{"formula": "WZ AlAs", "case": "+2% uniaxial strain along [0001], other dimensions held", "xc": "DFT (PBEsol)", "harmonic average of the effective mass of holes over crystal directions [m₀]": 0.264, "energy relative to the unstrained structure [meV/atom]": 4.017, "σ_uniaxial (tensile > 0) [GPa]": 2.832}